## ordered In₀.₈Al₀.₂As₀.₂Sb₀.₈ [P1], point defect Cd_In (site 2 of 4), 1 out of 12
HSE06 results
calculated largest gap near EF: 0.279 eV
calculated energy of the lowest unoccupied state relative to the highest occupied state: 0.000 eV

## BeCdHgS₃ [P3m1], point defect V_Hg×, 24 atoms/cell
vdW-DF3-opt2 results
calculated largest gap near EF: 1.044 eV
calculated energy of the lowest unoccupied state relative to the highest occupied state: 0.000 eV

## KICl2 [C2/c], neutral Cl vacancy, 32-atom cell
r2SCAN results
remark: doubtful
calculated largest gap near EF: 1.265 eV

## Pb₃TiO₅ [P2₁], point defect Al_Pb (site 2 of 3), 1 out of 12
HSE06 results
calculated largest gap near EF: 1.614 eV
calculated energy of the lowest unoccupied state relative to the highest occupied state: 1.138 eV
total magnetic moment per cell: 1 μB

## ordered In₀.₁₂₅Ga₀.₈₇₅As [Pm], point defect Ge_Ga (site 2 of 7), 1 out of 14
HSE06 results
calculated largest gap near EF: 0.295 eV
calculated energy of the lowest unoccupied state relative to the highest occupied state: 0.000 eV

## trirutile nickel tantalate, point defect Cr_Ni, 25% Cr substitution
PBE0 results
remark: doubtful: the moment doesn't fit the electron count, so bands are partly filled on this k-mesh
calculated largest gap near EF: 3.002 eV
calculated energy of the lowest unoccupied state relative to the highest occupied state: 0.000 eV
total magnetic moment per cell: 9 μB
maximum site-projected spin moment: 2.880 μB

## BeAs₂ [C2/c], point defect P_As (site 2 of 5), 1 out of 16
LAK results
calculated largest gap near EF: 0.970 eV
calculated energy of the lowest unoccupied state relative to the highest occupied state: 0.970 eV

## ordered In₀.₂₅Ga₀.₃₇₅Al₀.₃₇₅P [Pm], point defect Pb_Al (site 2 of 3), 1 out of 6
r²SCAN+rVV10 results
calculated largest gap near EF: 0.444 eV
calculated energy of the lowest unoccupied state relative to the highest occupied state: 0.000 eV

## MgZn₂S₂Se [Imm2], point defect Sb_Mg, 1 out of 9
HSE06 results
remark: doubtful
calculated largest gap near EF: 0.994 eV

## K₂AgAs [Cmcm]
r²SCANh results
calculated largest gap near EF: 1.924 eV
calculated energy of the lowest unoccupied state relative to the highest occupied state: 1.924 eV

## BaZrAs₂O₈ [P3̄], point defect Sb_As, 1 out of 6
DD-r²SCANH results
calculated largest gap near EF: 7.022 eV
calculated energy of the lowest unoccupied state relative to the highest occupied state: 7.022 eV

## karrooite (magnesium dititanate), point defect Ru_Ti, 1 out of 12
PBEsol results
remark: doubtful
calculated largest gap near EF: 1.178 eV
observed: undoped MgTi2O5 (pseudobrookite, Cmcm): band gap 3.4 eV